Computed values

crystal & system & theory & remark & result \\
\hline
one Pb atom on suspended single-layer 1H-MoTe$_{2}$ with one O substituting for Te on the upper side & - & HSE06+rVV10 on r²SCAN+rVV10 geometries & not checked against measurements; the saddle is unconfirmed; assumes that the spin changes freely & barrier to pass through the sheet from where it lands (from above) 3.16 eV; barrier to pass through the sheet from where it lands (from below) 2.58 eV \\
lone tin atom on a free-standing one-layer 1H-MoTe$_{2}$ membrane with one missing Te atom in the top face & - & rev-vdW-DF2 on r²SCAN+rVV10 geometries & not checked against measurements; assumes that the spin changes freely & barrier to pass through the sheet from where it lands (from above) 4.29 eV; barrier to pass through the sheet from where it lands (from below) 1.77 eV \\
one Zr atom on a free-standing 1H-MoSe$_{2}$ monolayer with an Se tetravacancy, two adjacent sites vacant in both the top and bottom faces & - & rev-vdW-DF2 on r²SCAN+rVV10 geometries & not checked against measurements; leaving the opening costs more & barrier to pass through the sheet from where it lands 0.68 eV \\
one Hf atom on free-standing monolayer 1T-HfS2 with two S vacancies, one in each face and as close as they can be & - & HSE06+rVV10 on r²SCAN+rVV10 geometries & not checked against measurements; a trap on the path costs more to leave; assumes that the spin changes freely & barrier to pass through the sheet from where it lands 1.92 eV \\
1T-SnS$_{2}$ monolayer, free-standing, with one top-side S point vacancy and one Mo atom & - & RPBE on r²SCAN+rVV10 geometries & not checked against measurements; a trap on the path costs more to leave; from below, a trap on the path costs more to leave & barrier to pass through the sheet from where it lands (from above) 1.14 eV; barrier to pass through the sheet from where it lands (from below) 1.52 eV \\
one Sc atom on free-standing single-layer 1T-PtSe$_{2}$ with one Pt atom removed & - & r²SCAN+rVV10 & not checked against measurements; may not be converged; the atom pulls one of the sheet's from its place; from below, a trap on the path costs more to leave; leaving the opening costs more & barrier to pass through the sheet from where it lands (from above) 4.41 eV; barrier to pass through the sheet from where it lands (from below) 0.28 eV \\
Cd adatom on free-standing h-BN monolayer containing a four-atom nanopore (one N and its three nearest neighbours) with O in place of its 6 rim atoms & - & rev-vdW-DF2 on r²SCAN+rVV10 geometries & not checked against measurements & barrier to pass through the sheet from where it lands 1.89 eV \\
atomic chlorine (one atom) on a freestanding monolayer h-BN nanosheet with a single N-site vacancy & the relaxed defect's two sides differ, and one is called the upper & rev-vdW-DF2 on r²SCAN+rVV10 geometries & r2SCAN+rVV10 missed the one such barrier measured; the atom probably desorbs more easily than it passes; assumes that the spin changes freely; partly strain, at r2SCAN+rVV10's lattice constant & barrier to pass through the sheet from where it lands (from above) 5.40 eV; barrier to pass through the sheet from where it lands (from below) 5.40 eV \\